Within HSEsol, the (100) facet of LaAg2Si2 (No. 139) (8.5 Å film) (remark: doubtful: it includes the strain energy of another functional's geometry) is found to have a surface energy of 1.52 J/m2.
Within PBEsol, the (001) facet of PtPS (No. 198) (11.6 Å film) is found to have an ionization potential of 5.29 eV.
Br_i^0 in FeOBr (No. 13) (24-atom cell) was studied in vdW-DF-cx (remark: doubtful: the cell, or its vacuum, may be too small for this result), where its theoretical gap between filled and empty levels equals 0.000 eV.
Within r²SCAN, a (10-10)-oriented film of LaNi2Ga (about 11 Å thick (on the ordered crystal's own axes)) is found to have a work function of 3.33 eV.
V_Cu^0 in MgPd9Cu2 (No. 123) (48-atom cell, from the pure elements) was studied in PET-MAD-S 1.6 (machine-learned potential), where its formation energy equals 1.57 eV.
Within mBEEF, a neutral As vacancy (site 1 of 4) in Zr3TiAs4 (P3m1) (32-atom cell, from the pure elements) (remark: doubtful: it includes the strain energy of another functional's geometry) is found to have a formation energy of 3.52 eV.
The (001) surface of InTaO4 (C2/m) (13.2 Å film) was studied in HSE06, where its theoretical smallest direct gap equals 4.448 eV.
Within MACE-MPA-0 (machine-learned potential), CsRbNa2S2 (No. 99) is found to have a volume of 30.1 Å³/atom.
Within PBEsol, the (100) surface of AgCu2Al (Pmmn) (8.6 Å film) is found to have a work function of 4.81 eV.
BaMg2AuAg (No. 107) was studied in r²SCAN, where its lattice constant a equals 4.497 Å, its lattice constant c equals 12.78 Å, its density equals 6.304 g/cm³, its mean distance to the nearest neighbour equals 2.943 Å and its shortest distance between two atoms equals 2.782 Å.
The (10-10) facet of La3RhIn3Sn2 (No. 189) (6.6 Å film) was studied in r²SCAN, where its work function equals 3.48 eV.
Within PBEsol, Hf_Ca in CaY3 (No. 194) (1 in 6) is found to have a density of states within about 0.4 eV of the Fermi level of 1.661 states/eV per atom.
The (110) surface of HfTa4Nb5 (P4/mmm) (9.3 Å film) was studied in HSE06 (remark: doubtful: it includes the strain energy of another functional's geometry), where its surface energy equals 2.26 J/m2.
ZrNi4Cu (No. 216) was studied in vdW-DF3-opt1, where its density of states within about 0.4 eV of the Fermi level equals 0.695 states/eV per atom.
Within SCAN, NaLiMn2Cl6 (No. 146) is found to have a largest spin moment on one atom of 4.518 μB.
Nb2Cu3Si (No. 194) was studied in HSE06, where its density of states within about 0.4 eV of the Fermi level equals 0.622 states/eV per atom.
Within PBEsol, the (001) surface of TaPt8 (I4/mmm) (5.9 Å film) is found to have a surface energy of 2.53 J/m2.
Within DSH, v_O^0 (site 2 of 4) in Zn2GeO4 (No. 148) (42-atom cell) is found to have a theoretical widest gap near the Fermi level of 4.935 eV and a theoretical gap between filled and empty levels of 4.935 eV. In the lab, undoped Zn2GeO4 (R-3) shows a band gap of 4.68 eV.
A neutral Se vacancy (site 2 of 4) in InBi4Se7 (P-3m1) (36-atom cell, from the pure elements) was studied in PET-OMat-S (machine-learned potential) (remark: doubtful: it includes the strain energy of another functional's geometry), where its formation energy equals 1.38 eV.
S_Se in CrSeI (No. 11) (1 in 8) was studied in rVV10, where its substitution energy equals -0.45 eV.
Within HSE12s, Bi_Cu in Na3Cu2SbO6 (No. 12) (1 in 6) (remark: not the ground state; doubtful) is found to have a theoretical widest gap near the Fermi level of 2.625 eV.
Within HSE06, a (10-10) film of LaPtPdIn (about 8 Å thick, with Lu for the outermost La) is found to have a theoretical band gap of 0.00 eV.
Within r²SCAN, LaAgMoWO8 (No. 82) is found to have a density of 6.475 g/cm³, a mean distance to the nearest neighbour of 1.910 Å, a lattice constant a of 5.387 Å, a lattice constant c of 11.57 Å, a mean distance from Mo to its 4 nearest neighbours of 1.782 Å and a mean distance from W to its 4 nearest neighbours of 1.797 Å.
Within rVV10, a freestanding sheet of HfVS2Se2 (No. 8) (2 layers) is found to have a density of states within about 0.2 eV of the Fermi level of 0.435 states/eV per atom, a spin polarisation near the Fermi level of 81.66 % and a largest spin moment on one atom of 1.177 μB.
Within LDA, Cu_Hf^0 in Cu2HfSe3 (No. 11) (24-atom cell, from the pure elements) (remark: doubtful: it includes the strain energy of another functional's geometry) is found to have a formation energy of 4.27 eV.
Within HSE03, the (010) facet of Cd4ZnS3Se2 (No. 8) (6.2 Å film) is found to have an ionization potential of 6.24 eV.
A freestanding sheet of Hf2Zr3Se10 (No. 12) (1 layer) was studied in r2SCAN+D3(BJ)-ATM, where its formation energy equals -1.49 eV/atom.
The (110) facet of IrNi3CuAl5 (No. 99) (6.2 Å film) was studied in MACE-MPA-0 (machine-learned potential), where its surface energy equals 1.46 J/m2.
Within r²SCAN, the (110) surface of Hf2AgCu (P4mm) (11.7 Å film) is found to have a work function of 4.32 eV.
Within PBEsol, the (101) facet of cassiterite (SnO2) (5.3 Å film) is found to have a surface energy of 1.46 J/m2.
Within HISS, the (11-20) facet of Cu4Al3 (No. 160) (5.4 Å film) is found to have a work function of 4.22 eV.
Hf_Ti in Ti2IrRhCo2Al2 (No. 115) (1 in 8) was studied in r2SCAN+rVV10, where its density of states within about 0.4 eV of the Fermi level equals 0.297 states/eV per atom, its spin polarisation near the Fermi level equals 95.59 %, its net spin moment of the cell equals 8 μB and its largest spin moment on one atom equals 1.286 μB.